First-principles data

formula	symmetry	case	method	remark	result
V2PbP4O14	P-1, triclinic	-	PBEsol+U	-	magnetic moment 0.19 μ_B/atom
W2Se3Te	Imm2	-	PET-OMat-S+D3(BJ) (machine-learned potential)	-	V/N 21.3 Å³/atom
Al6InSb5As2	Imm2, orthorhombic	-	PET-MAD-S 1.6 (machine-learned potential)	without LO-TO splitting	highest phonon wavenumber at q = 0 (without LO–TO splitting) 346 cm-1
GaSc2YN4	R-3m, rhombohedral	-	MACE-MPA-0 (machine-learned potential)	-	enthalpy of formation -1.36 eV atom⁻¹
ordered NiGe0.5Si0.5	Pmn2_1, orthorhombic	-2% biaxial strain in the (010) plane	PBEsol	-	V/N 12.3 Å³/atom
ordered Zr0.25Hf0.75N	R-3m, rhombohedral	-	PBEsol	doubtful: it includes the strain energy of another functional's geometry	enthalpy of formation -1.96 eV atom⁻¹
TiHf3Se4Te4	-	sheet	LDA	-	calculated energy gap 0.00 eV
lead titanium oxide (PbTiO3)	R3m, rhombohedral	-	HSE03	-	calculated lowest direct band-gap energy E_dir 3.216 eV